Task: estimate the DFT (PBEsol) result for CrGaB2O6 in R-3.
Answer: calculated largest eigenvalue gap in the neighborhood of the Fermi level 2.092 eV and calculated energy gap between occupied and unoccupied states 2.092 eV